Simulation summary

Formula	System	Functional	Remark	ω_harm [1/cm]	ν̃_harm with H replaced by ²H [1/cm]
(101)-oriented alpha-cristobalite SiO2 with 4.9 Q3 Si-OH surface sites per nm²	band of the O-H stretch of weakly hydrogen-bonded OH bonded to Si (one mode per cell) at the reacting site before the step O-MoCl4* + H2S → O-MoCl3(SH)* + HCl (earlier: MoCl5 binds at O-H and loses Cl as HCl), 1.6 nm² cell	r2SCAN+rVV10	such values missed their lab check in r2SCAN+rVV10	3695	2691